Simulation summary

α-cristobalite SiO$_{2}$(101) with a single-silanol density of 4.9 nm⁻², band of the bend of CH bonded to two C and Ru (mixed with the C-C stretch of CH bonded to two C and Ru; the 3rd highest in wavenumber of 5 such; 2 modes per cell) at the reacting site before the step O-Ru(C5H5)* + H2O → O-Ru(OH)* + CpH (earlier: RuCp2 binds at O-H and loses Cp as CpH), computational cell 1.6 nm² in area by r2SCAN+rVV10 (remark: such values missed their lab check in r2SCAN+rVV10) → harmonic wavenumber (intensity-weighted mean) 1056 cm-1, harmonic wavenumber with D in place of H 799 cm-1